ordered LiInTe0.5S1.5 in C2 by r²SCAN+rVV10 → calculated least direct gap 2.24 eV, calculated band gap with spin-orbit coupling 2.17 eV
Zn2AuMg4Ba in R-3m by r2SCAN meta-GGA → wavelength (dip in reflectance) 690 nm, reflectance (dip in reflectance) 66 %
Ga9Pt2Ba3 in Immm by r2SCAN meta-GGA → volume 22.8 Å³ per atom
Rb2CdBr4 in P21/m by r²SCAN + spin-orbit coupling → valence spin splitting 0.00 meV, valence spin splitting coefficient α 0.00 eV Å, conduction spin splitting 0.00 meV, conduction spin splitting coefficient α 0.00 eV Å
Al3MgLa2 in P6_3/mmc by r2SCAN meta-GGA → absorption of a small sphere in water (400 to 700 nm) 12 μm²/μm³, absorption of a small sphere in water (700 to 1350 nm) 4.0 μm²/μm³
CoTaZr in Fddd by r2SCAN meta-GGA → states at Fermi level with spin-orbit coupling 0.76 per eV per atom, cohesive energy with spin-orbit coupling 6.05 eV/atom
Cs2SrPa2O7 in I4/mmm by r2SCAN meta-GGA → electrons per atom (filled shells, O 2p) 4.8, band centre from the valence band top (filled shells, O 2p) -1.90 eV
Pd5BaAs3 in Cmcm by r2SCAN meta-GGA → volume 19.0 Å³ per atom